DFT results

HSE06@PBE predicts that In2TeSe (Cm) (-2.4% uniaxial strain along [100]) has a calculated energy band gap of 0.9 eV.
HSE06@PBE gives Al6N5As (R32) a calculated energy band gap of 1.3 eV.
GW (G₀W₀@PBEsol) predicts that AlN (-1% [0001] uniaxial strain) (remark: doubtful: the result may have an error that comes from the set-up or the analysis) has a calculated energy band gap of 5.9 eV. When unstrained AlN (adamantine, P63mc) is measured, the band gap is 6.2 eV (300 K).
HSE06@PBE predicts that SiO2 (I4/mmm) (-3% [100] uniaxial strain) has a calculated energy band gap of 7.2 eV. When unstrained SiO2 (phase not stated) is measured, the band gap is 9.0 eV (300 K).